First-principles data

K2WOCl5 [I4mm]; r2SCAN meta-GGA; average volume per atom: 25.5 Å³/atom